Simulation summary

## SnRh3 (space group Pm-3m, No. 221)
DFT-r2SCAN results
volume: 15.1 Å³ per atom

## Pt2Sn2TiSe10, neutral selenium vacancy defect (Vac(Se)) (next to 1 Sn and 2 Ti) in a sheet, 30-atom cell
DFT-HSE06 results
theoretical widest gap near the Fermi level: 0.594 eV
theoretical gap between filled and empty levels: 0.333 eV

## AlTi8C4 (space group C2/m, No. 12), neutral native carbon interstitial (C(i)), 26-atom cell, from the pure elements
DFT-PBEsol results
remark: doubtful: it relaxed to a cell whose proportions differ from the given one's by over 8%
defect formation energy: -0.71 eV

## CrClBr2 (space group C2/m, No. 12)
LAK results
largest spin moment on one atom: 3.003 μB

## InCu4Pd (space group F-43m, No. 216), zinc dopant on a copper site (Zn(Cu)), 1 in 16
DFT (LDA) results
remark: doubtful: it includes the strain energy of another functional's geometry
substitution energy: -0.34 eV

## WVO5 (space group P4/n, No. 85)
DFT-PBEsol results
volume: 13.7 Å³ per atom

## Rh3YP (space group I4mm, No. 107), (100) surface, 3.9 Å film
DFT-r2SCAN results
work function: 4.13 eV

## AsSeCl (space group P2_1/m, No. 11), two-dimensional crystal, 2 layers
rev-vdW-DF2 results
electron affinity: 4.96 eV